Calculated properties

hashemite (BaCrO4), (100) surface plane, thickness t = 4.5 Å | r2SCAN+rVV10+SOC (remark: doubtful: it includes the strain energy of another functional's geometry) | surface energy 0.55 J m-2